DFT (LDA) run on V₂CrMoPt₈ [#69] (remark: not the ground state; doubtful: it includes the strain energy of another functional's geometry) finished: energy of mixing from VMoPt4 and VCrPt4 in the Pmmm structure = -3.985 meV/atom